r2SCAN gives La2LuY3Bi6 [C2/m] a volume per atom of 33 Å3/atom.

LDA predicts that Co$_{2}$Mn$_{3}$O$_{8}$ [P6$_{3}$mc, No. 186] (remark: not the ground state; doubtful: it includes the strain energy of another functional's geometry) has an enthalpy of formation of -1.7 eV atom⁻¹.

PBEsol predicts that Ti$_{6}$HfV$_{2}$In$_{3}$ [Cmmm, No. 65] (remark: without LO-TO splitting) has a maximum zone-center phonon frequency (no LO-TO splitting) of 260 cm-1.

r2SCAN+D3(BJ) predicts that 1T-TiTe2 [P-3m1] (on the lattice of TaTe2) (remark: without LO-TO splitting) has a maximum zone-center phonon frequency (no LO-TO splitting) of 278 cm-1.

HSE06 predicts that In$_{6}$N$_{3}$PAs$_{2}$ [P31m, No. 157] has a volume per atom of 21 Å3/atom.

r2SCAN predicts that BaCaAu2Ag2 [P-3m1] has a lattice constant a of 4.788 Å, a cell length c of 7.770 Å, a calculated density of 8.472 g cm⁻³, an average nearest-neighbor distance of 2.967 Å, a shortest Ba–neighbor distance in the first coordination shell of 3.578 Å and a maximum distance from Ba to its first-shell neighbors of 3.885 Å.

N12 gives Sc$_{6}$CoNi$_{3}$Zn$_{2}$ [I4mm, No. 107] an enthalpy of formation of -0.4 eV atom⁻¹.

HLE16 gives In$_{3}$AlP$_{3}$Sb [Cm, No. 8] a direction-averaged hole mass m$_{h}$ (harmonic mean) of 0.198 m0.

SevenNet-0 (machine-learned potential) gives Li3PSe4 [P-43m] a volume per atom of 31 Å3/atom.

HSE06 predicts that Ba2Cu2Cd2S5 [C2/m] has an enthalpy of formation of -1.2 eV atom⁻¹.

mBEEF gives Mg6SnAl [P4/mmm] (remark: doubtful: the k-mesh, or the interpolation on it, may be too coarse) a density of electronic states g(E) within roughly 0.2 eV on either side of the Fermi level of 0.411 states/eV per atom.

N12 predicts that Mg$_{2}$HfTiN$_{4}$ [P2/m, No. 10] has a direction-averaged hole mass m$_{h}$ (harmonic mean) of 0.442 m0, a Voigt–Reuss–Hill shear modulus of 152.4 GPa, a Young's modulus (Voigt–Reuss–Hill average) of 367.0 GPa, a Poisson's ratio (Voigt–Reuss–Hill average) of 0.204, a longitudinal wave speed c$_{L}$ in a polycrystal of 7.787 km s⁻¹ and an isotropic aggregate V$_{S}$ of 4.749 km s⁻¹.

r2SCAN+rVV10 gives BN [P-6m2, No. 187] a relative total energy (P63/mmc phase taken as zero) of -0.60 meV per atom.

PBEsol gives RbSc2Cl7 [Cmmm] (-1.5% biaxial strain in the (001) plane) (remark: without LO-TO splitting) a maximum zone-center phonon frequency (no LO-TO splitting) of 319 cm-1.

PBEsol predicts that MoTi$_{2}$Al [Fm-3m, No. 225] has an enthalpy of formation of -0.3 eV atom⁻¹.

LDA predicts that ZrSe3 [P21/m] (+3% biaxial strain in the (001) plane, other dimensions held) has a calculated band-gap energy of 0.6 eV. In experiments on unstrained ZrSe3 (ZrSe3 type, P21/m), the optical gap is 1.2 eV (optical absorption).